Calculations on hexagonal close-packed ruthenium (+0.75% equibiaxial strain in (10-10)) with PET-OMAD-S (machine-learned potential) yield an energy relative to the unstrained cell of 3.038 meV/atom and a mean in-plane stress, positive in tension of 4.833 GPa.

Calculations on sodium lanthanum titanate (I-42m) (+2.4% equibiaxial strain in (100)) with DFT (PBEsol) yield an energy relative to the unstrained cell of 13.87 meV/atom and a mean in-plane stress, positive in tension of 7.845 GPa.

With r2SCAN meta-GGA, we obtain for HfSiP2I2 (Pm) (at 0.5 GPa) (remark: doubtful: the gap is so narrow that the bands may be crossed or inverted) a calculated smallest direct gap of 0.989 eV.

Calculations on ZrSi5N8 (Pm) (+1.5% equibiaxial strain in (010)) with GFN1-xTB (tight binding) yield a calculated band gap of 1.51 eV.

With PET-OMat-S+D3(BJ) (machine-learned potential), we obtain for AlInGa6Sb6As2 (Imm2) (-1.6% [010] uniaxial strain) a volume of 28.0 Å³ per atom.

With Tersoff (force field), we obtain for Ge3Si (P-4m2) (ε = +2% along [001], all other strain components zero) an energy relative to the unstrained cell of 3.751 meV/atom and a uniaxial stress, positive in tension of 2.708 GPa.

Calculations on Sr2Cu3InO7 (Pmmm) (at 8 GPa) with DFT (PBE) yield a density of states within about 0.4 eV of the Fermi level of 0.246 states/eV per atom.

Calculations on an ultrathin sheet of MnBiSbTe4 with LDA (VWN) yield a largest spin moment on one atom of 4.211 μB.

Calculations on Sc4InN5 (C2/m) with r2SCAN+rVV10 yield a volume of 11.6 Å³ per atom.

With DFT-LDA, we obtain for Sn4SSe7 (C2) (on the lattice of Ge4SSe7) a hole mass (harmonic mean over directions) of 0.237 m_e.

With r2SCAN meta-GGA, we obtain for Li4TiVO6 (C2/c) a magnetic moment of 0.08 μB per atom.

With DFT (PBEsol), we obtain for Fe3MnPt3Ni5 (Pmmm) a density of states within about 0.4 eV of the Fermi level of 0.936 states/eV per atom, a spin polarisation near the Fermi level of -44.34 % and a largest spin moment on one atom of 3.272 μB.